Calculated properties

DFT-PBEsol gives the Σ27 (115)[1-10] symmetric tilt grain boundary in CsCl-type RhAl (remark: not checked against measurements) a W_sep of 3.80 J m-2. DFT-r2SCAN gives the Σ19 (331)[1-10] symmetric tilt grain boundary in rock-salt TaC (remark: not checked against measurements) a W_sep of 4.93 J m-2. DFT-PBEsol gives the Σ55 (756)[11-2] symmetric tilt grain boundary in bcc W (remark: not checked against measurements) a W_sep of 5.30 J m-2. DFT-r2SCAN predicts that the Σ33 (441)[1-10] symmetric tilt grain boundary in fcc Ag (remark: not checked against measurements; a lower structure may exist; may depend on the cell's size) has a W_sep of 1.67 J m-2. DFT-r2SCAN predicts that the Σ13 (31-40)[0001] symmetric tilt grain boundary in hcp Hf (remark: not checked against measurements; the work of separation may be too high; may not be converged; the cut leaves faces that lie above the crystal's plain ones; may depend on the cell's size; the boundary is a wide layer) has a W_sep of 3.51 J m-2. DFT-PBEsol gives the fcc Rh(111) / 7.1 B atoms per nm² / fcc Rh(111) junction (listed from the bottom up, close-packed rows parallel, the two leads twinned) (remark: the same calculation in r2SCAN missed its lab check; an idealized interface) a work of separation W_sep at the weakest plane of 4.49 J m-2. DFT-PBEsol gives the Σ89 (994)[1-10] symmetric tilt grain boundary in bcc Ta (remark: not checked against measurements; may depend on the cell's size) a W_sep of 4.38 J m-2. DFT-PBEsol gives CsCl-type IrAl(110) / 7.9 O atoms nm⁻² / CsCl-type IrAl(110) (listed in order from bottom to top, close-packed rows aligned in plane) (remark: the same calculation in r2SCAN missed its lab check; an idealized interface; a lower structure may exist) a work of separation W_sep at the weakest plane of 2.88 J m-2. RPBE predicts that the Σ37 (743)[-111] symmetric tilt grain boundary in bcc Nb (remark: not checked against measurements; may depend on the cell's size) has a W_sep of 3.65 J m-2. DFT-r2SCAN gives the Σ13 (510)[001] symmetric tilt grain boundary in bcc Fe (remark: not checked against measurements; r2SCAN probably overstates its magnetism) a W_sep of 3.61 J m-2. DFT-PBEsol gives hcp-Os symmetric tilt GB, GB plane (30-31), tilt axis [1-210] (remark: not checked against measurements) a W_sep of 5.82 J m-2. RPBE predicts that the (32-51) twin boundary in MoP of WC structure type (remark: not checked against measurements) has a W_sep of 2.65 J m-2.